r2SCAN+rVV10 run on 1T-stannic selenide (space group P-3m1), (01-13) face, terminated by Se over Sn finished: outward displacement of the outermost Se atoms relative to the slab centre = -0.11 Å
r2SCAN with HSE06 band edges run on Ruddlesden–Popper Ba3Sn2O7, barium on the tin site (Ba_Sn) (remark: further charges may be stable) finished: unpaired-electron count n_unp at a net charge of +2 = 0.00, unpaired-electron count n_unp at a net charge of +1 = 1, unpaired-electron count n_unp at a net charge of -1 = 1, unpaired-electron count n_unp at a net charge of -2 = 0.00
DFT (r2SCAN) run on Sc5SiSe5 (space group C2/m), (010) face, terminated by Sc5SiSe5 over Sc5SiSe5 finished: outward displacement of the outermost Sc atoms relative to the slab centre = -0.16 Å, outward displacement of the outermost Si atoms relative to the slab centre = 0.07 Å
DD-RSH-CAM run on Ag2BeSnS4 (space group I-4), N on S's site finished: acceptor level (0/-) above Ev = 0.93 eV, acceptor level (0/-) below Ec = 1.59 eV
DFT (r2SCAN) run on DyMoB4 (space group Pbam), (100) surface, ending in B (out of DyMoB) over B, DyMoB (out of DyMoB2) and B finished: WF = 4.32 eV
DFT (r2SCAN) run on half-Heusler HfPdSn (space group F-43m), (111) face, terminated by Sn over Pd and, on the other side, terminated by Hf over Pd finished: γ_avg = 1.78 J/m², energy separation of unfilled surface states below the conduction-band bottom = 0.16 eV, mean direction-averaged surface stress (tensile positive) = -0.1 N/m
DFT (r2SCAN) run on YCu2Sn2 (space group P4/nmm), (102) surface, ending in Cu over Y finished: outward displacement of the outermost Cu atoms relative to the slab centre = -0.87 Å
hybrid DFT (HSE06) run on baddeleyite (zirconium(IV) oxide), niobium–calcium defect pair (Nb_Zr–Ca_Zr) (remark: the host may rearrange around Ca_Zr–Nb_Zr(+1); the host may rearrange around Ca_Zr(0)) finished: binding energy (positive means attraction) for Fermi level at the host's own trapped hole's level = 0.20 eV
r2SCAN+U run on Ba3CoSb2O9 (space group P63/mmc), (10-10) face, terminated by a half-occupied layer of Ba2Co2 over O finished: calculated surface band gap = 2.58 eV
r2SCAN+rVV10 run on In4AsP3 (space group Amm2), (100) surface, ending in In2P2 over In2AsP, from the bulk band edges finished: E_vac − E_VBM = 5.28 eV
DFT (r2SCAN) run on AlN (aluminium nitride), silicon–scandium defect pair (Si_Al–Sc_Al) finished: binding energy (positive means attraction) for Sc_Al^{0} + Si_Al^{+} → (Sc_Al-Si_Al)^{+} = 0.10 eV, binding energy (positive means attraction) for Sc_Al^{0} + Si_Al^{-} → (Sc_Al-Si_Al)^{-} = 0.73 eV
r2SCAN with HSE06 band edges run on Ag2TeO3 (silver(I) tellurite) (space group P21/c), silver vacancy (V_Ag), site 4e at 0.26 0.75 0.89, in equilibrium with the phases into which the crystal would decompose (remark: further charges may be stable) finished: defect formation energy at the valence band maximum (q = 0) = 1.10 eV, defect formation energy at the valence band maximum (q = -1) = 1.71 eV
DFT (r2SCAN) run on KCaBe2(BO3)2F (space group P-31c), (0001) face, terminated by KF over Be, from the bulk band edges finished: electron affinity = -1.21 eV
DFT (r2SCAN) run on cubic double perovskite barium zinc tungstate, (100) face, terminated by a half-occupied layer of Ba over O finished: scalar surface stress ½ Tr f (positive if tensile) = 2.6 N/m
r2SCAN with HSE06 band edges run on half-Heusler ScAuSn (space group F-43m), Au on Sc's site finished: acceptor level (0/-) above Ev = 0.03 eV, acceptor level (0/-) below Ec = 0.28 eV, double acceptor level (-/2-) above Ev = 0.11 eV, double acceptor level (-/2-) below Ec = 0.20 eV
r2SCAN with HSE06 band edges run on Au2O3 (gold sesquioxide) (space group Fdd2), gold-site iron (Fe_Au) finished: PL band width W(300 K) for electron capture by the +1 state = 0.40 eV
hybrid DFT (HSE06) run on LaIrO3 (lanthanum iridium oxide) (space group Pnma), (100) face, terminated by 2 O over La, from the bulk band edges finished: electron affinity = 2.05 eV
r2SCAN with HSE06 band edges run on Ag2BiO3 (space group Pnn2), N on O's site, site 4c at 0.2 0.82 0.82, in equilibrium with the phases into which the crystal would decompose finished: formation energy for EF in the middle of the band gap = 4.47 eV
r2SCAN with HSE06 band edges run on LiSi2N3 (space group Cmc21), nitrogen-site oxygen (O_N), site 4a at 0 0.23 0.57 finished: transition level (+/-) above Ev = 4.83 eV, transition level (+/-) below Ec = 1.68 eV, double acceptor level (-/2-) above Ev = 5.78 eV, double acceptor level (-/2-) below Ec = 0.73 eV, triple acceptor level (2-/3-) above Ev = 6.07 eV, triple acceptor level (2-/3-) below Ec = 0.44 eV
hybrid DFT (HSE06) run on 4H-carborundum (space group P63mc), titanium–germanium defect pair (Ti_Si–Ge_Si) (remark: shallow levels aren't counted) finished: most positive stable charge state = 0 e, q_min (most negative stable charge) = -1 e
r2SCAN+rVV10 with HSE06 band edges run on Zn3BeTe4 (space group I-42m), Li on Be's site, in the growth that favours it most finished: formation energy for EF in the middle of the band gap = -0.29 eV
r2SCAN+rVV10 with HSE06 band edges run on AuCl (space group I41/amd), Se on Cl's site, in equilibrium with the phases into which the crystal would decompose finished: formation energy for EF in the middle of the band gap = 0.91 eV
r2SCAN+rVV10 run on ordered Mg0.6Hg0.4Se (space group I-4m2), (001) face, terminated by a half-occupied layer of Hg over Se and Hg, from the bulk band edges finished: electron affinity = 4.62 eV
r2SCAN+rVV10 with HSE06 band edges run on 2H-tungsten(IV) selenide (space group P63/mmc), sodium at an interstitial site (Na_i), in the growth that favours it most finished: formation energy for EF in the middle of the band gap = 1.37 eV